hydroxylated monoclinic HfO2(001), with 7.6 bridging OH per nm², Cl atom (bonded to Hf of the surface; accepting an H bond from O) of reacted HCl (split into Cl (on Hf) and H (on O)), coverage 0.95 per nm² by r2SCAN+rVV10 (remark: other products may be lower) → interatomic distance of the Cl-Hf bond (adsorbate to substrate) 2.58 Å, length of the hydrogen bond accepted from oxygen, measured between H and the acceptor 2.43 Å, Δz above the uppermost heavy atom of the adsorbate-free surface 1.3 Å